compound; space group; system; functional; remark; result
reaction MoH2Cp2* → MoH2(Cp)* + (Cp)* on Si-terminated tetragonal MoSi2(112) precovered with 19.4 Mo per nm²; -; supercell area of 1.65 nm²; optB88-vdW//rev-vdW-DF2; "the same calculation in rev-vdW-DF2 missed its lab check on clean surfaces' barriers; an adsorbate's ring lies on the surface, and has nearly left its metal; an adsorbed state may be short-lived; the surface itself rearranges; DFT didn't follow the whole path"; intrinsic activation energy of the surface step, from the adsorbed reactant 0.49 eV
reaction of RuO(NH2)2F2 with NH3 to form RuO(NH2)3F and HF in the gas phase; -; -; ωB97M-V//ωB97X-D3(BJ) (ωB97X-V for some structures); this method missed its lab check on activation energies; singlet TS enthalpy relative to isolated reactants (T = 298 K) 27.5 kJ mol⁻¹
nitrided SiO2 layer on the basal faces of 4H-SiC; -; "Si atom (bonded to 4 O at 1.61 to 1.75 Å; 2.5 Å from the defect's centre; 4.6 Å into the amorphous SiO2 from the interface at the Si face (0001) of 4H-SiC) at an O vacancy (charge +1; spin moment 1 μB; 5.4 Å into the amorphous SiO2 from the interface at the C face (000-1) of 4H-SiC) in a stack"; PBEsol ΔSCF on HSE06 geometries; "atoms' shifts narrowly missed their lab check; one small model of the interface; the carrier is trapped on other atoms nearby; the frozen core made Si's shifts 12% too large in test molecules; includes this model's interface dipole; not converged with the cell's size"; Si 2p initial-state shift with respect to the average binding energy in the interior of the 4H-SiC without the defect 2.78 eV
reaction TaCp(CO)4* → Ta(cyclo[CCHCHCHCH])(CO)4* + H* on N-terminated ε-TaN(10-11); -; -; r2SCAN+rVV10//rev-vdW-DF2; "this method puts whole depositions too far uphill; an adsorbate's ring lies on the surface, and has nearly left its metal"; reaction energy with each species adsorbed separately -1.47 eV
the reaction SiH4* → SiH3* + H* on Si-terminated tetragonal WSi2(112) precovered with 18.5 W per nm²; -; 1.24 nm² cell; rev-vdW-DF2; "this method missed its lab check on clean surfaces' barriers; an adsorbed state may be short-lived; it may split as it lands; the surface itself rearranges; the layer rearranges into a higher form than its reference, and a lower one may exist; the layer is metastable; only an estimate, as no saddle converged"; intrinsic activation energy of the surface step, from the adsorbed reactant 0.38 eV
CF2 adsorbed on bare Ge(111), with adatoms and rest atoms (2×2); -; coverage 0.60 per nm², intact; rev-vdW-DF2//r2SCAN+rVV10; "the same calculation in r2SCAN+rVV10 missed its lab check; at best metastable, as a reacted form is lower in r2SCAN+rVV10; a bond of the surface opens"; E_ad (negative values indicate attraction to the surface) -1.74 eV
CF2C(O)CC(CF3)O* → CF2C(O)CC(CF2)O* + F* on Al/Cu-terminated η2-CuAl(001) (axes b < c < a); -; -; rev-vdW-DF2; this method missed its lab check; intrinsic activation energy of the surface step, from the adsorbed reactant 0.43 eV
HfO2; Pca21; defect pair of a La-for-Hf substitution and a Ta-for-Hf substitution (LaHf–TaHf), charge -3, spin 1/2, about C1 symmetry, nucleus: Ta with 6 O at 2.00 to 2.39 Å and 1 Hf at 2.93 Å, part of the defect and with the most spin; r2SCAN on HSE06 geometries; the electron may be partly the host's own; local spin population from Voronoi analysis 0.527 electrons
anatase TiO2(001) hydroxylated to 4.7 terminal OH groups/nm²; -; "Ti atom (in C2H8NOTi; bonded to O and N, and to 2 O of the surface) of the adsorbed product of the step (O)2Ti(NMe2)2* + H2O → (O)2Ti(NMe2)(OH)* + HNMe2 (earlier: Ti(NMe2)4 binds at O-H and loses NMe2 as HNMe2, then the grafted group loses NMe2 as HNMe2 to another O-H), θ = 0.78 nm⁻²"; r2SCAN ΔSCF on r2SCAN+rVV10 geometries; "its lab check passed, but had no case like this; the real surface's full reconstruction is left out; one NMe2 had taken a further hydrogen beforehand, which the equation doesn't show; the product may have lower forms; less sure, as electrons probably drifted into a level that the hole pulls down; less sure for a transition metal in a compound"; "ΔBE(Ti 2p3/2) vs. the substrate peak -0.23 eV; final-state term of ΔE_B(Ti 2p3/2) relative to the substrate peak 0.57 eV"
orthorhombic PbZrO3; -; interstitial Cu (Cu_i); HSE06; "a lower state may be missing; the carriers may be the host's own; this method missed its lab check on levels"; emission linewidth at room temperature for electron capture by the +2 charge state 0.77 eV
In-Ga-O in the amorphous phase (In:Ga at. ratio 1:2); -; O atom (bonded to 1 In and 2 Ga at 1.86 to 2.06 Å), sample 4, generated by quenching, no defect introduced; HSE06 on r2SCAN geometries; "such values missed their lab check; a learned potential made the glass"; ¹⁷O quadrupole coupling constant (C_Q) 4.72 MHz
Ga-Zn-O in the amorphous phase (Ga:Zn at. ratio 1:5); -; O atom (neighbours Zn at 1.87 Å (which has 4 O), Zn at 1.91 Å (4 O), Zn at 1.93 Å (4 O)), quenched sample no. 2, free of defects, convolved with a 1 eV broadening function, energies calibrated on the observed peak of ZnO; LAK with a full core hole on r2SCAN geometries; "such values missed their lab check; a learned potential made the glass"; "O K-edge XANES onset energy at σ = 0.25 Mb 531.50 eV; center of gravity of the O K-edge absorption from 528 to 548 eV 538.43 eV; oxygen K-edge absorption peak energy (1st of 3 peaks) 533.1 eV; energy of the 2nd of 3 peaks in the O K-edge XANES 536.3 eV; energy of the 3rd of 3 peaks in the O K-edge XAS spectrum 544.7 eV"
an extra La atom in amorphous Ni55W45; -; relaxed from the largest voids, mean over sites; RPBE on r2SCAN geometries; "the same calculation in r2SCAN missed its lab check; a learned potential made the glass; single hops understate the barrier to diffusion"; minimum single-hop barrier 2.17 eV
monoclinic (P21/c) ZrO2 with Tm on 18.8% of the cation sites and compensating vacancies on 4.69% of the O sites; -; stress-free, one quasi-random Zr26Tm6O61 cell; HSE06 on r2SCAN+rVV10 geometries; "not checked against measurements; the polar phase is strongly distorted; the monoclinic phase is strongly distorted"; energy difference from the polar Pca2_1 phase, E − E(Pca2_1) -30.1 meV per formula unit
polar orthorhombic HfO2 (Pca2₁) with N on 3.12% of anion sites, charge-compensated by vacancies on 1.56% of O sites; -; (001) film, -2% biaxial strain, Hf32O61N2 supercell, uniform polarization reversal via the tetragonal phase; r2SCAN+rVV10; "this method missed its lab check; real films switch at far lower fields"; "forward intrinsic coercive field (maximum-slope estimate from the switching path) 17.5 MV/cm; homogeneous-switching coercive field from the path's steepest slope, backward 14.2 MV/cm"
In-doped Ru(10-11) (one substitutional In in the topmost layer); -; -; rev-vdW-DF2; -; "Δz of In from the topmost clean-surface atoms (positive outward) 0.56 angstrom; In off-centering distance 0.58 angstrom; minimum In–Ru interatomic distance 2.75 angstrom; In Bader charge 0.36 e; max. host atom displacement 0.10 angstrom"
SiH3N(CH3)2 adsorbed on the N(CH3)2-precovered Si-terminated NbSi2(10-12) surface (3.9 N(CH3)2/nm²); -; supercell area of 1.53 nm²; rev-vdW-DF2; "this method missed its lab check on clean surfaces; an adsorbed state may be short-lived; it may split as it lands; it binds differently on the clean surface"; E_ads − E_ads(clean surface), positive if weaker 1.33 eV
interstitial H in amorphous In-Sn-Zn oxide (In:Sn:Zn = 3:1:2); -; charge -1, with H bonded to Zn at 1.79 Å, In at 1.80 Å, and 2.46 Å from the nearest O; r2SCAN; "a learned potential made the glass; this method's wavenumbers just missed their lab check"; "highest harmonic vibrational frequency of H 1542 1/cm; Bader charge on H -0.42 e"
interstitial H in amorphous In2O3 (in cells of 150 atoms); -; q = -1, O–H group with O–In = 2.23, 2.27, 2.31 Å and H···O = 1.97 Å to the next O; r2SCAN; "a learned potential made the glass; this method's wavenumbers just missed their lab check"; "harmonic O-H stretching frequency 3605 1/cm; R_O-H 0.970 angstrom; Bader charge on H 0.57 e"
zinc-blende InP; -; defect pair of a N-for-P substitution and the P vacancy (NP–VP), charge +1, C1 symmetry, atom: the defect's N, with 4 In as neighbours; r2SCAN; the structure may be metastable in r2SCAN; "largest principal self-force constant with all other atoms frozen 11.6 eV/Å²; second-largest eigenvalue of the single-atom Hessian (all other atoms frozen) 8.84 eV/Å²; minimum principal value of the onsite force-constant tensor Φ_ii (all other atoms clamped) 7.67 eV/Å²"
Si(100)-(2×1), with one H on each dimer atom; -; "band of the C-H stretch of CH2 bonded to C and N (the 4th highest in wavenumber of 4 such; one mode per cell) at the reacting site after the step Si-H* + Hf(NEt2)4 → Si-Hf(NEt2)3* + HNEt2, 1.2 nm² cell"; rev-vdW-DF2; the product may have lower forms; harmonic vibrational frequency 2746 1/cm
wurtzite AlN; P63mc; defect pair of a B-for-Al substitution and the N vacancy (BAl–VN), net magnetization 1 μB (q = -2), 0 μB (q = -3), metastable geometry for q = -2; HISS + one-dimensional multiphonon theory with HSE06 coupling; "it has rearranged away from the named sites; one charge is never the lowest (negative U); the same atoms are lower as another defect; such values missed their lab check badly, and real capture can be far faster"; electron trapping cross-section at room temperature, direct multiphonon mechanism, trap charge -2 before capture 2.2e-19 cm²
reaction Al(CH3CH(CH2)CH3)* + H* → Al* + CH3CH(CH3)CH3* on Al/Cu-terminated θ-CuAl2(101); -; -; optB88-vdW//rev-vdW-DF2; this method puts whole depositions too far uphill; reaction energy with each species adsorbed separately -0.19 eV
wurtzite GaN; -; defect pair of an Al-for-Ga substitution and a F-for-N substitution (AlGa–FN), charge +1, spin 1/2, about Cs symmetry, nucleus: Ga with 3 N at 1.94 Å, with the most spin; PBEsol on HSE06 geometries; this charge is never the stable one; "⁶⁹Ga nuclear quadrupole coupling eQV_zz/h 41.9 MHz; local spin population from Voronoi analysis 0.282 electrons"
polar orthorhombic (Pca21) ZrO2; -; (011) film at -2% biaxial strain, uniform polarization reversal with oxygen crossing the cation planes, through Pbcm; LDA; "the same calculation in r2SCAN+rVV10 missed its lab check; real films switch at far lower fields"; "forward intrinsic coercive field (maximum-slope estimate from the switching path) 14.2 MV/cm; homogeneous-switching coercive field from the path's steepest slope, backward 14.2 MV/cm"
C54-TiSi2(111) surface step Si3H8(a) → SiH3SiH2SiH2(a) + H(a) (Si-terminated, 1.7 C6H6/nm² preadsorbed); -; supercell area of 1.82 nm²; optB88-vdW//rev-vdW-DF2; "the same calculation in rev-vdW-DF2 missed its lab check on clean surfaces' barriers; an adsorbed state may be short-lived; the saddle is mainly another motion than the bond's breaking"; activation energy of the reverse reaction from the separately adsorbed products 0.40 eV
NHNH/Rh(100); -; -; optB88-vdW//rev-vdW-DF2; the same calculation in rev-vdW-DF2 missed its lab check on binding energies; "ΔG of adsorption at 200 °C and a pressure of 10 Pa, harmonic adsorbate model -1.68 eV; ΔG of adsorption at 300 °C and a pressure of 10 Pa, harmonic adsorbate model -1.41 eV; ΔG of adsorption at 400 °C and a pressure of 10 Pa, harmonic adsorbate model -1.14 eV"
2L CdCl2 (parallel, AbC AbC); -; anion positions in capital letters, lowest atomic plane first; optB86b-vdW; not checked against measurements; "VBM energy with the top-side vacuum level set to zero -8.056 eV; conduction band minimum relative to the top vacuum level -4.363 eV"
porous organosilicate glass (SiCOH) with a CH3:Si ratio of 2:3 (Si27C18O45H54 model); -; reaction Si-CH3 + CH3OH → Si-OCH3 + CH4 of one molecule with one Si-CH3 bond, for one 1.84 Å Si–C bond selected for low transition-state energy, attacked Si coordinated by 3 O and 1 C, leaving C by 3 H and 1 Si, at 110°, 111° and 111° to the breaking bond; PBE0-D3(BJ) on r2SCAN+rVV10 geometries; "the same calculation in r2SCAN+rVV10 missed its lab check on reaction energies; the glass is a bond-switching model"; reaction energy ΔE (from the isolated molecule and bare glass, byproduct released as gas, negative if favorable) -1.16 eV
RuAl; Pm-3m; Au diffusion by exchange with a vacancy, initial configuration Au on Al site plus V(Al), ground-state pair has Au shifted to the Ru site; r2SCAN; "not checked against measurements; a structure wasn't relaxed in its final electronic state; the lowest pair isn't fully relaxed; a lower, disordered structure isn't counted; the vacancy wasn't relaxed in its final electronic state"; impurity–vacancy binding energy (positive if attractive) 0.46 eV
β-Si3N4; P63/m; interstitial Ag (Ag_i), charge 0, spin 1/2, about C3h symmetry, nucleus: N with 3 Si at 1.75 to 1.77 Å and 1 Ag at 2.53 Å, 2.53 Å from the atom with the most spin, mean of 3 alike; HSE06; -; p-orbital spin population in the atom's PAW sphere 0.035 electrons
α-cristobalite SiO2(101) slab with single (Q3) silanols at a coverage of 4.9 nm⁻²; -; "C atom (in C3H9O5Si; bonded to 3 H and O; one of 3 alike) of the adsorbed product of the step O-SiMe(OMe)2* + O3 → O-Si(OMe)2(OOOMe)* (earlier: SiMe(OMe)3 binds at O-H and loses OMe as MeOH), θ = 0.61 nm⁻²"; r2SCAN ΔSCF on r2SCAN+rVV10 geometries; "its lab check passed, but had no case like this; the product may have lower forms"; C 1s core ionization energy (relative to the vacuum level of the surface with no adsorbate, calibrated using one experimental peak) 292.46 eV